Computed values

| formula | system | method | remark | result |
|---|---|---|---|---|
| free-standing (101) slab of tetragonal (P42/nmc) ZrO₂ with 6 cation layers | orientation given for a 3.6 × 3.6 × 5.2 Å bulk cell, uncapped, strontium doping in the second cation plane, 1 Sr in place of Zr with 1 oxygen vacancy per 45 Å² cell | one-shot HSE06 on r²SCAN+rVV10 orbitals and geometries | not checked against measurements | dissolution energy of rocksalt SrO with displaced host cations forming monoclinic ZrO₂ -0.777 eV per Sr |
| Pca2_1 Hf₀.₅Zr₀.₅O₂ (100) slab in vacuum (6 cation layers) | polar axis c, Hf and Zr in alternate planes, 1×2 cell, bare, doped with 1 Sr for Hf and 1 O vacancy per 51 Å² cell, dopants in the outermost cation layer at the face with the lower vacuum level before doping | LDA on r²SCAN+rVV10 geometries | not checked against measurements | dissolution energy of rocksalt SrO with displaced host cations forming monoclinic HfO₂ -1.052 eV per Sr; change in the vacuum-level step ΔE_vac due to doping (high-E_vac minus low-E_vac surface, labeled before doping) 1.15 eV |